aqueous Si–N bond cleavage in Si(NH₂)₃-N(SiH₃)₂ (Si3N4 cluster model) by H2O with the assistance of H₃PO₄, 3 further explicit waters, etchant at 1 mol/L, associative path
functional: LC-ωPBE-D3(BJ)/SMD//B3LYP-D4
remark: this method missed its lab check; the change with temperature is unreliable; probably overstates the barrier, as another protonated group would leave first; another of the molecules may react from a side branch more easily; ωB97M-V's Si-N barriers are far below those from measured etch rates
common logarithm of the transition-state theory (TST) rate per bond per second in 1 molar etchant at 80 °C: 3.5
common logarithm of the transition-state theory (TST) rate per bond per second in 1 molar etchant at 160 °C: 5.2

interstitial Cl near the a-Al₂O₃/a-InGa₃Zn₂O₈ interface, 1.3 Å into the amorphous InGa3Zn2O8 from interface 2, bonded to 1 Ga + 1 In + 1 Zn at charge +1, bonded to 1 Ga + 1 Zn at charge -1
functional: TASK
remark: one site in one model; shallow levels aren't counted; includes a wider rearrangement of the stack; the defect moves or rebonds away from this site
stable charge state at the a-InGa₃Zn₂O₈ VBM: 1 e
stable charge state with the Fermi level at the conduction band minimum of a-InGa₃Zn₂O₈: -1 e

O vacancy with added NH near the interface of SiO2 on Si(001) (model 2), 1.4 Å into the amorphous SiO2 from interface 1
functional: DFT-HSE06
remark: one site in one model; not checked against measurements
passivation energy relative to molecular N₂ and H₂, E_F at Si mid-gap, negative when exothermic: -2.18 eV
ΔE_r of passivation by NH₃ releasing H₂ (ΔE_r < 0 exothermic), E_F = midgap of Si: -1.07 eV

oxygen vacancy with incorporated hydrogen near the interface between amorphous La₂O₃ and the amorphous SiO₂ beneath it, 6.0 Å into the amorphous SiO2 from interface 1
functional: DFT-r2SCAN
remark: one site in one model; includes a wider rearrangement of the stack; not checked against measurements
H dissociation energy to interstitial H 3.5 Å into a-SiO₂, E_F at the CBM of a-La₂O₃: 0.16 eV

gaseous Ni(CH3O)(EtCp)
functional: ωB97M-V//ωB97X-D3(BJ)
ground-state spin multiplicity: 3

amorphous In-Zn-O with In:Zn = 1:5, In atom (bonded to 5 O; 3.58 Å from the defect) at interstitial H (charge +1; as a hydroxyl; nearest metals Zn at 2.2 Å, Zn at 2.3 Å, Zn at 2.4 Å, Zn at 2.5 Å and Zn at 2.6 Å)
functional: HSE06 on r2SCAN geometries
remark: such values missed their lab check, which had only other elements; a learned potential made the glass
¹¹⁵In quadrupolar coupling constant C_Q: 165 MHz

amorphous In-Zn-O with In:Zn = 1:1, Zn atom (bonded to 5 O; to 4 O without the defect; 3.30 Å from the defect) at interstitial H (charge -1; as a hydroxyl; nearest metals Zn at 2.3 Å, In at 2.5 Å, Zn at 2.5 Å, Zn at 2.7 Å and In at 3.0 Å)
functional: HSE06 on r2SCAN geometries
remark: such values missed their lab check; a learned potential made the glass; it may ionize in a larger cell; metals trap two of the electrons, and in HSE06 such forms are almost never as stable as charge +1; includes a lasting rearrangement of the glass
⁶⁷Zn NQCC (C_Q): -19.6 MHz

beta-carborundum, Au_Si defect, 3C polytype, charge +2, spin 1/2, about C3v symmetry, nucleus: Si with 4 C at 1.87 to 1.88 Å, 1.88 Å from the atom with the most spin, mean of 3 alike
functional: PBEsol on HSE06 geometries
remark: the isotropic part lacks core polarization
isotropic hyperfine constant a(²⁹Si): 12.1 MHz
²⁹Si anisotropic hyperfine parameter b (with A∥ = a + 2b): 0.14 MHz

hexagonal zirconium boride (ZrB₂) in P6/mmm, F bound to the Zr vacancy, F next to 1 B, including the vacancy's formation, F taken from F2 gas, removed Zr referred to the pure element
functional: r2SCAN+rVV10 on rescaled r2SCAN geometries
remark: not checked against measurements
solution energy E_sol excluding zero-point energy: 4.85 eV
E_sol incl. r2SCAN ZPE: 4.89 eV

cubic Y2O3 in Ia-3, Ca on Y's site next to Zr on Y's site, charge +1, spin 1/2, on the Y site with 6 O at a mean 2.28 Å and the Y site with 6 O at a mean 2.28 Å, about C1 symmetry, nucleus: Zr with 6 O at 2.07 to 2.22 Å, part of the defect, 5.59 Å from the atom with the most spin
functional: r2SCAN on HSE06 geometries
remark: the isotropic part lacks core polarization; in a test radical the isotropic part was over 25% off the all-electron value
Zr-91 spin-dipolar hyperfine constant A_dip (A∥ = A_iso + 2A_dip): -0.03 MHz

O vacancy near the a-HfO₂/monolayer-WSe₂ interface, 1.5 Å into the amorphous HfO2 from interface 2, total charge +1, reaction: H in the O vacancy → the vacancy + H on a nearby anion
functional: HSE06+D3(BJ)
remark: one path at one site in one model; may include a change elsewhere in the stack; not checked against measurements
forward barrier height: 2.27 eV
reverse energy barrier: 0.62 eV
reaction energy (negative = exothermic): 1.65 eV

interstitial H atom near the interface of a Si₂N₂O layer on Si(001), 1.3 Å into the Si from interface 2, bonded to 2 Si at charge +1, bonded to 1 Si at charge -1
functional: DFT-HSE06
remark: one site in one model; this method missed its lab check; includes rebonding
unrelaxed charge transition level (-1 → 0, initial-state geometry) with respect to the valence band top of Si: 0.63 eV
structural relaxation energy after vertical charging, q = -1 to q = 0: 0.33 eV
mass-weighted displacement ΔQ between charge states 0 and -1: 4.9 amu^½ Å

wurtzite aluminium nitride, (Hᵢ + Sc_Al) complex, charge -1, atom: Sc with 1 H at 1.83 Å and 4 N at 2.07 to 2.12 Å, part of the defect
functional: PBEsol ΔSCF on r2SCAN geometries
remark: such values missed their lab check, which had only other elements
Sc 2p core-level shift with respect to Sc_Al in the 0 charge state: -0.87 eV

cubic magnesia (MgO) in Fm3̄m, (Va_Mg + Sc_Mg) complex, charge -1, atom: O with 5 Mg at 1.98 to 2.05 Å, 2.2 Å from the defect
functional: PBEsol ΔSCF on r2SCAN geometries
remark: such values missed their lab check
O 1s binding energy shift with respect to the pristine bulk: -1.10 eV

first TS in the Si-Ge bond-breaking reaction of HF₂⁻(aq) with the SiGe model cluster SiH₂(GeH₃)-GeH₃, 6 further explicit waters, etchant at 1 mol/L, associative path; at this point: Si-F forms
functional: B3LYP-D4/C-PCM
Si-Ge bond distance (bond to the leaving group): 2.387 Å
abs(ν_imag): 117 1/cm
length of the forming Si–F bond: 2.158 Å
entering group–reaction centre–leaving group angle: 86 deg

cubic cobalt disilicide (CoSi₂) in Fm3̄m, brittle cleavage along a (111) sheet of Ge solutes occupying Si lattice sites, fluorite-type structure, 2.05 Ge per nm² or 1 per 4 primitive cells of the plane, neutral cell, cut between atomic planes 1.53 Å apart, with Si outermost on both sides
functional: DFT-r2SCAN
remark: not checked against measurements
change in rigid work of separation per Ge atom relative to the pure crystal: -0.75 eV
ideal cleavage strength (rigid separation): 28.6 GPa
relative change in peak traction with respect to the pure crystal: -6.9 %